Calculated properties

MoKCl₄ [C2, monoclinic] by rev-vdW-DF2 -> calculated density 3.03 g/cm^3, E_compound − E_competing phases 40 meV/atom